Calculated properties

Formula & Symmetry & Case & Theory & Calculated E$_g$ (direct) [eV] \\
\hline
ordered Mg$_{0.5}$Cd$_{0.5}$Te$_{0.375}$S$_{0.125}$Se$_{0.5}$ & P1, no. 1 & constrained to the Mg$_4$Pb$_4$Te$_3$SSe$_4$ lattice & TASK & 2.159 \\